Calculated properties

* pristine TiN(100) compared to amorphous Si3N4 bearing NH2 (4.3 nm⁻²) and NH (4.3 nm⁻²), initial uptake of bis(cyclopentadienyl)ruthenium after the inhibitor acetic acid (100 Pa; a layer with a one-molecule gap in each cell wherever it stays), gas-phase precursor at a pressure of 10 Pa: transition-state theory on optB88-vdW//r2SCAN+rVV10 (no better than guessing on published processes) (remark: r2SCAN+rVV10 missed its lab check on sticking probabilities; first steps on ideal surfaces, not a film's selectivity; one patch of a glass that a learned potential made; the limits are for a further step that takes 1 s or no time; the slab has a lower form; this approach missed its lab check on selectivity; uptake on TiN(100) is rough) lower bound on log10 of the TiN(100):Si3N4 uptake-rate ratio at 150 °C 23.6, upper limit of the base-10 logarithm of the uptake rate on TiN(100) relative to Si3N4 at 150 °C 31.6